DFT results

At the PBEsol+D3(BJ) level, Al2InP3 (P6322) (-3.6% biaxial strain in the (10-10) plane) shows a N(E) within ~0.4 eV of E$_F$ of 0.244 states/eV per atom, a strain energy E$_s$ of 23.03 meV/atom and an average in-plane normal stress (+ tensile, − compressive) of -6.474 GPa. According to MACE-MPA-0 (machine-learned potential), PtNiCo$_2$Ca$_4$N$_4$ (Fmmm, orthorhombic) has a Voigt–Reuss–Hill shear modulus of 49.85 GPa, a Young's modulus (Voigt–Reuss–Hill average) of 128.6 GPa, a highest Γ-point phonon frequency of the simulation cell of 876.0 cm^-1, an energy of mixing ΔE$_{mix}$ (reference states: Ca$_2$CoNiN$_2$ and Ca$_2$CoPtN$_2$, both in space group Pmmm) of -8.775 meV/atom, a ν$_H$ of 0.290 and a polycrystalline longitudinal elastic wave velocity v$_l$ of 5.656 km s⁻¹. According to PBEsol, InB$_4$PSb$_2$As$_2$ (P1, triclinic) has a Vickers hardness H$_V$ from an empirical formula of 11.81 GPa, a polycrystalline longitudinal elastic wave velocity v$_l$ of 6.043 km s⁻¹, an aggregate shear-wave velocity V$_S$ of 3.699 km s⁻¹ and an elastic Debye temperature θ$_D$ of 473.6 K. According to r2SCAN+rVV10, PtCoSi$_2$ (Pmc2$_1$, orthorhombic) has an average volume per atom of 13.1 Å³/atom. According to LDA, orthorhombic magnesium silicon nitride (+1.5% biaxial strain in the (100) plane) has an average volume per atom of 10.6 Å³/atom. According to PBEsol, AlGa$_4$P$_2$N$_2$Sb (Imm2, orthorhombic) has an average volume per atom of 17.2 Å³/atom. At the r2SCAN level, BaYF5 (P4/mmm) (-0.75% biaxial strain in the (001) plane) shows a static relative permittivity of 11.3. At the r2SCAN+rVV10 level, Rb$_6$H$_4$IBr (C2/m, monoclinic) (remark: doubtful) shows an orientationally averaged effective hole mass (harmonic average) of 2.194 m₀. At the PBEsol+DMFT level, AlTiGe (P$\bar{6}$2m, hexagonal) shows a max. long-lived d moment (PM state) of 0.282 Bohr magnetons, a largest instantaneous d-shell magnetic moment of 1.685 Bohr magnetons and an effective mass enhancement of 1.242. At the r2SCAN+SOC level, SbAlB$_2$P$_4$ (Pm, monoclinic) shows an average volume per atom of 16.7 Å³/atom. According to MACE-MPA-0 (machine-learned potential), Pt$_4$Ru$_3$Fe (I4/mmm, tetragonal) (remark: not the ground state) has an aggregate shear-wave velocity V$_S$ of 2.916 km s⁻¹ and an elastic Debye temperature θ$_D$ of 396.5 K. According to PET-OMAD-S (machine-learned potential), TaNbAsBi (Pmm2) has a formation energy per atom of -0.11 eV atom⁻¹.